{"formula": "Ba3NiTa2O9", "sg": "P-3m1", "xc": "r2SCAN+U", "me* (∥ ab) [m_e]": 1.0, "effective electron mass in the c direction [m_e]": 2.0}